Computed values

Compound; System; Method; Remark; Et − Ev (0/-1), Ge [eV]
O vacancy close to the Ge(110)/GeO2 interface; 0.3 Å into the amorphous GeO2 from interface 1, at a site bonded to 2 Ge; TASK; "one site in one model; one charge is only metastable; the carrier is trapped on other atoms nearby; the same calculation in HSE06 missed its lab check"; 2.55